the reaction H2O* + F* → HF* + OH* on Ir(111) was studied in r2SCAN+rVV10//rev-vdW-DF2 (remark: the same calculation in rev-vdW-DF2 missed its lab check; the saddle is only one stage's, and another may be higher; DFT didn't follow the whole path; the top lies below the separated reactants or products), where its ETS − EIS, with the reactants adsorbed separately as the initial state equals 0.39 eV.
Within optB88-vdW//rev-vdW-DF2, the reaction Mo(N(CH3)2)4* + H* → Mo(N(CH3)2)3* + HN(CH3)2* on Mo(110) precovered with 11.4 H per nm² (1.75 nm² cell) (remark: the same calculation in rev-vdW-DF2 missed its lab check on clean surfaces' barriers) is found to have an ETS − EIS, with the reactants adsorbed separately as the initial state of 1.44 eV.
HI* + O* → OH* + I* on Rh(111) was studied in r2SCAN+rVV10//rev-vdW-DF2 (remark: the same calculation in rev-vdW-DF2 missed its lab check; a lower minimum lies just before the saddle; the slab's lower magnetic state isn't used; the top lies below the separated reactants or products), where its ETS − EIS, with the reactants adsorbed separately as the initial state equals -0.09 eV.
Within rev-vdW-DF2, the surface step CH3* + O* → CH2* + OH* on the (10-15) face of ruthenium (remark: this method missed its lab check) is found to have an ETS − EIS, with the reactants adsorbed separately as the initial state of 1.43 eV.